HSE06 on r²SCAN geometries run on amorphous In-Zn oxide (In:Zn = 1:3), O atom (bonded to 1 In and 3 Zn; 2.92 Å from the defect) at an O vacancy (charge +2; the missing O was bonded to 1 In and 3 Zn; nearest metals Zn at 2.1 Å, Zn at 2.1 Å, In at 2.5 Å, Zn at 2.8 Å and In at 3.3 Å) (remark: such values missed their lab check; a learned potential made the glass) finished: NQCC C_Q for ¹⁷O = -2.91 MHz
RPBE//r²SCAN+rVV10 run on bare (100) facet of CoO, reaction Co* + 2 HCl(g) + 2 PMe3(g) → Co vacancy holding 2 H + CoCl2(PMe3)2(g) at a top Co atom (originally bonded to 5 O), 1.42 nm² supercell (remark: not checked against measurements; a structure isn't fully relaxed; another spin state is close in energy) finished: energy of the overall reaction per atom removed = -2.79 eV
HSE06 run on beta-SiC, Fe substituting for Si, 3C phase, defect charge 0, total spin 2, near-C3v symmetry (remark: may be spin-contaminated) finished: spin population summed over all C atoms = 0.16 electrons, spin population summed over all Fe atoms = 3.63 electrons, spin population summed over all Si atoms = 0.21 electrons
BEEF-vdW on rev-vdW-DF2 geometries run on bare Nb(110), ordered monolayer of the carboxylic acid C7H6O2 (R-COOH → RCOO* + ½ H2, R = phenyl), 4.34 molecules per nm², 2 per cell (remark: not checked against measurements; a carboxylate has bent over, and binds through its carbon too) finished: ΔE_rxn per molecule (vs uncoated surface + gas, negative if favourable) = -2.79 eV
r²SCAN run on In-Ga-Zn oxide (amorphous, 3:2:1 metal atomic ratio), O atom (bonded to 3 In at 2.06 to 2.14 Å), defect-free quenched configuration #5 (remark: such values missed their lab check; a learned potential made the glass; the sign means little, as η is near 1) finished: NQCC C_Q for ¹⁷O = -3.66 MHz, electric field gradient asymmetry parameter = 0.98
r²SCAN ΔSCF on r²SCAN+rVV10 geometries run on clean anatase TiO2(101) surface, surface Ti atom (bonded to 5 O, and to Cl of the adsorbate; 0.6 Å below the adsorbate-free surface's top heavy atom) beside reacted SiHCl3 (split into Cl2HSi (on O and Ti) and Cl (on Ti)), at a coverage of 0.86/nm² (remark: its lab check passed, but had no case like this; other products may be lower; less sure for a transition metal in a compound) finished: ΔBE(Ti 2p3/2) vs. the substrate peak = 0.19 eV, Ti 2p3/2 XPS shift due to initial-state effects, measured from the substrate's own peak = 0.19 eV, Ti 2p3/2 final-state shift vs. the substrate line = 0.00 eV
DD-PBE0 on HSE06 geometries run on theta-Al2O3, Ga-Si pair (Ga_Al–Si_Al), charge 0, spin 1/2, on the Al site with 4 O at a mean 1.77 Å and the Al site with 4 O at a mean 1.77 Å, about C1 symmetry, nucleus: Al with 6 O at 1.80 to 2.02 Å, 3.28 Å from the atom with the most spin (remark: this charge is never the stable one) finished: ²⁷Al quadrupolar coupling constant = -6.99 MHz, Voronoi atomic spin population ρ = 0.015 electrons
r²SCAN run on amorphous InGaO_x (In/Ga = 1/5), Ga atom (bonded to 4 O; to 5 O without the defect; 1.87 Å from the defect) at an O vacancy (charge +2; the missing O was bonded to 3 Ga; nearest metals Ga at 1.9 Å, Ga at 2.2 Å, Ga at 2.8 Å, Ga at 3.0 Å and Ga at 3.3 Å) (remark: not checked against measurements; a learned potential made the glass; includes a lasting rearrangement of the glass; without the cell's charged background, about 0.2 eV higher per unit of positive charge; with the core hole its sign may differ) finished: Ga 1s binding energy shift in the initial-state approximation, relative to the Ga mean in the pristine film = -0.44 eV, initial-state contribution to the Ga 1s binding energy shift, referenced to the same atom with no defect present = -0.57 eV
RPBE on r²SCAN geometries run on ZrN [Fm-3m, cubic], Sb in solid solution, chemical potentials bounded by the elemental phases or spontaneous vacancy formation, competing compounds not considered (remark: not checked against measurements) finished: equilibrium Ea for interstitial diffusion from the ground-state site, Zr-rich = 8.42 eV, equilibrium Ea for interstitial diffusion from the ground-state site, N-rich = 10.15 eV
DD-r²SCAN run on c-Si, N-Pt pair (N_Si–Pt_Si), ground-state configuration in each charge state finished: charge-state +1 relaxation volume, Fermi level pinned to the valence band edge = -27.2 Å³, relaxation volume at charge +1, Fermi level at the bottom of the conduction band = -30.0 Å³, linear strain dependence of the formation energy under in-plane biaxial tension on (001), defect charge +1, Fermi level pinned at the valence band edge = 213 meV/%, strain derivative of the defect formation energy for uniaxial stress along [110] (tensile strain positive), charge state +1, EF at the VBM, minimum over defect orientations = 19 meV/%, maximum strain derivative of the defect formation energy over orientations, uniaxial tension along [110], charge state +1, Fermi level at the VBM = 180 meV/%
DD-r²SCAN run on bixbyite In2O3, Ag substituting for In, 6-fold O-coordinated In site, mean distance 2.18 Å, total magnetic moment 1 μB for q = +1 and 0 μB for q = 0, metastable configuration for q = 0 (remark: a lower electronic state was found; such values missed their lab check) finished: full width at half maximum of the emission band at 0 K for electron capture at charge +1 = 0.49 eV
LAK on r²SCAN geometries run on amorphous GaZnO_x (Ga/Zn = 5/1), Zn atom (with a share of the trapped electrons; neighbours O at 2.00, 2.04 and 2.13 Å; nearest metal Ga at 2.60 Å; 1.6 Å from the defect) at an O vacancy (charge 0; the missing O was bonded to 1 Ga and 2 Zn; nearest metals Ga at 1.5 Å, Zn at 1.6 Å, Zn at 2.5 Å, Ga at 3.2 Å and Ga at 3.5 Å) (remark: such values missed their lab check; a learned potential made the glass) finished: QCC C_Q for Zn-67 = -13.8 MHz, electric field gradient asymmetry parameter = 0.77